First-principles data

Formula, Symmetry, Functional, Result
In3 Pd4, "R-3, #148", r2SCAN, shortest Pd–In bond length 2.73 angstrom; shortest Pd–Pd bond length 2.80 angstrom
Ba8RhAu2Sb, P2/m, r2SCAN, shortest Ba–Rh bond length 3.05 angstrom; shortest Ba–Au bond length 3.29 angstrom; shortest Ba–Sb bond length 3.38 angstrom
Al2 Ga5 Zn2, "Ima2, #46", r2SCAN, Al 3p orbital occupancy per atom 2.1; occupied Al 3p band center relative to the Fermi level -4.29 eV
TaCoSi, Pnma, r2SCAN, EFG Vzz (Ta) -13.3 ×10²¹ V/m²; ηQ(Ta) 0.50; absolute value of the nuclear quadrupole coupling constant of tantalum 1018 MHz; highest zero-field quadrupole resonance frequency of the Ta nuclei 212 MHz; EFG Vzz (Co) 2.36 ×10²¹ V/m²; ηQ(Co) 0.19
Ba2ScGaS5, Cmc21, r²SCAN+rVV10, energy offset between the first and second valence bands 0.00 eV
BaTiO3, P-3m1, r2SCAN, average net Bader charge per Ba atom 1.60 e; average net Bader charge per Ti atom 2.30 e; average net Bader charge per O atom -1.30 e
Fe1 O6 Ta1 Zr1, "P4_2nm, #102", r²SCAN+U, EFG Vzz (Ta) -15.1 ×10²¹ V/m²; ηQ(Ta) 0.72; absolute value of the nuclear quadrupole coupling constant of tantalum 1160 MHz; highest zero-field quadrupole resonance frequency of the Ta nuclei 235 MHz
As2 Cd1 Ce2 O2 V1, "P-4m2, #115", r2SCAN, formation energy per atom -1.95 eV per atom